alpha-calcium fluoride (biaxial ε$_{∥}$ = -1.2%, (001) plane) was studied in DFT (PBEsol), where its lowest Γ-point phonon frequency excluding acoustic modes (imaginary reported as negative) equals 261.6 cm-1 and its direction-averaged optical dielectric constant equals 2.327. In experiments on unstrained CaF2 (fluorite, Fm-3m), the electronic permittivity is 2.06 (at optical frequencies).
A sheet of Nb2Se3S was studied in DFT (PBEsol), where its average nearest-neighbor distance equals 2.512 Å, its thickness t measured between outermost atomic centres equals 3.396 Å, its lattice parameter a equals 3.389 Å, its unit-cell edge length b equals 5.879 Å and its avg. NN distance at the Nb site (6 neighbors) equals 2.555 Å.